DFT results

## scheelite-type BaO4W, applied [110]–[001] shear of +3.6%
HSE06 results
lowest optical phonon at the zone centre (negative if imaginary): 63.92 cm⁻¹

## tetragonal ClLa3O4 in P4/mmm
GGA-PBEsol results
lowest optical phonon at the zone centre (negative if imaginary): -36.61 cm⁻¹
mean electronic relative permittivity: 4.339
long-wavelength refractive index (mean over directions): 2.083
birefringence (extraordinary less ordinary index): -0.178

## delafossite CuO2Sc in R-3m, -0.8% uniaxial deformation along [1-100]
GGA-PBEsol results
lowest optical phonon at the zone centre (negative if imaginary): 133.6 cm⁻¹
mean electronic relative permittivity: 6.136
long-wavelength refractive index (mean over directions): 2.477

## orthorhombic CoCuZr4 in Cmmm
MACE-MPA-0 (machine-learned potential) results
lowest optical phonon at the zone centre (negative if imaginary): 13.81 cm⁻¹

## rhombohedral As2B4PSb in R3m, (11-20) biaxial strain, ε∥ = +1%, ε⊥ = 0
r²SCAN results
lowest optical phonon at the zone centre (negative if imaginary): 94.17 cm⁻¹

## tetragonal C3W4 in I4/mmm
MACE-MPA-0 (machine-learned potential) results
lowest optical phonon at the zone centre (negative if imaginary): 74.51 cm⁻¹

## tetragonal BInSb2 in P-4m2
GGA-PBEsol results
lowest optical phonon at the zone centre (negative if imaginary): 38.50 cm⁻¹

## rhombohedral Mg2Pb2S5Sn in R3m, uniaxial [0001] strain of +2.4%, laterally clamped
GGA-PBEsol results
lowest optical phonon at the zone centre (negative if imaginary): 35.08 cm⁻¹

## rhombohedral B2V in R-3m, +1.6% uniaxial deformation along [0001]
HSE06 results
lowest optical phonon at the zone centre (negative if imaginary): 281.6 cm⁻¹

## tetragonal BaNi2O7Ti2 in I4/mmm
HSE06 results
remark: not the ground state
lowest optical phonon at the zone centre (negative if imaginary): -275.1 cm⁻¹

## Pt7Ni2 in P-31m, +1.6% biaxial strain in the (11-20) plane
r²SCAN results
lowest optical phonon at the zone centre (negative if imaginary): 57.11 cm⁻¹

## trigonal BiBrS in P3m1
vdW-DF3-opt1 results
lowest optical phonon at the zone centre (negative if imaginary): 77.58 cm⁻¹